| crystal | symmetry | case | theory | remark | result |
|---|---|---|---|---|---|
| K4CuP2S8 | P-1 | - | EV93 | doubtful | hole conductivity effective mass (directional harmonic mean) 4.197 m_0 |
| CdLu3N | Pm-3m | - | DFT-r2SCAN | - | lowest zone-center optical phonon frequency (negative if imaginary) 83.33 cm⁻¹ |
| Al2B3N4As | Imm2 | in the Al2B3N4P lattice | DFT-HSE06 | - | theoretical band gap Eg 1.11 eV |
| Na3TeF | Pm-3m | - | r2SCAN+D4 | - | εs 9.1 |
| CaRh3SiGe | P-6m2 | - | MS-PBEl | - | theoretical band gap Eg 0.00 eV |
| NaAlAsH | P6_3mc | under uniaxial strain of +1% in the [11-20] direction | DFT-r2SCAN | - | lattice constant a 3.988 Å; lattice parameter c 10.78 Å; ρ_calc 2.799 g cm⁻³; average nearest-neighbor distance ⟨dNN⟩ 2.052 Å; shortest Al–neighbor distance in the first coordination shell 1.656 Å; distance from aluminum to the furthest atom in its first coordination sphere 1.656 Å |
| Na2Mg2PSb | P4mm | - | DFT-PBEsol | - | heat of formation -0.53 eV per atom |
| La4Al3GaO12 | P-1 | - | SevenNet-0 (machine-learned potential) | - | lowest zone-center optical phonon frequency (negative if imaginary) 21.42 cm⁻¹ |
| Mn5Fe | Cmmm | - | OFR2 | doubtful | density of states within about 0.2 eV of the Fermi energy 0.937 states/eV per atom; degree of spin polarisation around EF -6.92 %; largest single-site spin moment (m_max) 2.225 Bohr magnetons |
| Mg2SeTe | R3m | - | PET-OMat-S (machine-learned potential) | without LO-TO splitting | highest-frequency Γ mode without LO–TO splitting 287 cm⁻¹ |
| CdPb3Se3Te | R3m | - | HISS | - | elastic stiffness c13 12.67 GPa; elastic stiffness c33 22.74 GPa; elastic stiffness c44 12.17 GPa; Poisson's ratio νH in the Hill approximation 0.344; longitudinal acoustic velocity (polycrystalline average) 2.328 km/s; aggregate shear-wave velocity VS 1.135 km/s |
| Rb2Ra2SO2 | C2/m | - | DFT-r2SCAN | doubtful | hole conductivity effective mass (directional harmonic mean) 1.246 m_0 |